Calculated properties

PBEsol ΔSCF on r²SCAN+rVV10 geometries run on bare Cu(111), surface Cu atom (bonded to 9 Cu, and to N of the adsorbate; 0.1 Å above the adsorbate-free surface's top heavy atom) beside reacted N2O (split into N2 (on Cu) and O (on Cu)), coverage 1.14 per nm² (remark: other products may be lower) finished: Cu 2p3/2 core-level binding energy (CLBE, Fermi-level reference, aligned to one measured peak) = 932.85 eV, XPS chemical shift of Cu 2p3/2 from the substrate component = 0.04 eV